Calculated properties

K2CdZr(C2O4)4·8H2O in I-4, #82 was studied in HSE, where its calculated band gap equals 4.73 eV.
Li3Sc2TiS6 in C2/m, #12 was studied in r²SCAN, where its Curie Weiss temperature equals -28 K.
Within r2SCAN+rVV10, BaCuP in Cmcm is found to have an absorption of a small sphere in water (400 to 700 nm) of 12 μm²/μm³ and an absorption of a small sphere in water (700 to 1350 nm) of 3.5 μm²/μm³.
Within r²SCAN, Ba2PdCu3Sb4 in P-4m2, #115 is found to have an interband ε2 (0.5 eV) of 75, an interband ε2 (0.75 eV) of 47, an interband ε2 (1 eV) of 19, an interband ε2 (1.25 eV) of 7.5, an interband ε2 (1.5 eV) of 7.2 and an interband ε2 (2 eV) of 6.4.